Calculated properties

When [Ga(NH3)3(OH)(H2O)2]²⁺(aq) (singlet state, octahedral geometry) is calculated with B3LYP-D4/C-PCM with no outer waters, the shortest bond length from Ga to ammonia is 2.060 Å, the longest bond length from Ga to ammonia is 2.068 Å, the bond length from Ga to hydroxide is 1.878 Å and the bond length from Ga to water is 2.174 Å. We ran CCSD(T)//PBE0-D3(BJ) on the gas-phase reaction Ti(OMe)3(OEt) → Ti(OMe)3 + OEt (remark: not checked against measurements) and found that its bond dissociation enthalpy at 298 K is 401.7 kJ/mol. We ran HSE06-D3(BJ)//r2SCAN+rVV10 on the reaction MoF6 → MoF5* + F* at a full inhibitor layer of ethanol (bound by EtOH + OH* → C2H5O* + H2O; 3.4 per nm²), less one molecule per cell, on amorphous SiO2 surface bearing 4.1 OH groups per nm² (simulation cell cross-section 1.45 nm²) (remark: not checked against measurements; one patch of a glass that a learned potential made; the slab has a lower form) and found that its transition-state energy (relative to the separated reactants) is 0.64 eV and its activation barrier (from the adsorbed state) is 1.01 eV. We ran ωB97M-V//PBE0-D3(BJ) on the gas-phase reaction SiMe2Cl2 + NH3 → SiMe2Cl(NH2) + HCl (remark: not checked against measurements; the barrier from the reactants' complex may be much higher) and found that its activation enthalpy at 298 K (one step, from separated reactants) is 40.8 kJ/mol, its Gibbs energy of activation at 298 K and 1 bar (one step, from separated reactants) is 85 kJ/mol, its Gibbs energy of activation at 500 K and 1 bar (one step, from separated reactants) is 117 kJ/mol and its Gibbs energy of activation at 700 K and 1 bar (one step, from separated reactants) is 149 kJ/mol. We ran r2SCAN ΔSCF on HSE06 geometries on a Hf atom (bonded to 8 O at 2.05 to 2.63 Å; 2.4 Å into the amorphous HfO2 from the interface) in a stack of amorphous HfO2 on amorphous In2O3 (remark: atoms' shifts narrowly missed their lab check; one small model of the interface; the frozen core made Hf's shifts 21% too large in test molecules) and found that its core-level Hf 4f binding-energy shift (relative to the mean line inside the amorphous HfO2) is -0.43 eV. When surface-bound SiClF3 on PtSi (011) in the b < a < c axis setting, Si-terminated is calculated with r2SCAN+rVV10//rev-vdW-DF2 (remark: the same calculation in rev-vdW-DF2 missed its lab check on binding energies), the harmonic free energy of adsorption at 10 Pa (200 °C) is 0.84 eV, the harmonic free energy of adsorption at 10 Pa (300 °C) is 1.06 eV and the harmonic free energy of adsorption at 10 Pa (400 °C) is 1.29 eV. We ran binary-encounter-Bethe (BEB) theory on Hartree-Fock orbitals with an ωB97M-V threshold on gaseous RuH(CO)3 (name: tricarbonylhydridoruthenium) (remark: not checked against measurements; Hartree-Fock's electronic state may differ from DFT's) and found that its electron-impact ionization rate coefficient (Maxwellian electrons, kT = 2 eV) is 3e-16 m³/s, its electron-impact ionization rate coefficient (Maxwellian electrons, kT = 3 eV) is 2.3e-15 m³/s, its electron-impact ionization rate coefficient (Maxwellian electrons, kT = 5 eV) is 1.5e-14 m³/s and its electron-impact ionization rate coefficient (Maxwellian electrons, kT = 10 eV) is 7.9e-14 m³/s. When the gas-phase reaction Hf(CH3)2Cp2 + Si(NH2)4 → Hf(NHSi(NH2)3)(CH3)Cp2 + CH4 (second reactant: a molecular model of an amino group; surface modeled: silicon nitride) is calculated with r2SCAN-D4//ωB97X-D3(BJ) (remark: not checked against measurements), the reaction enthalpy at 298 K is -116.7 kJ/mol.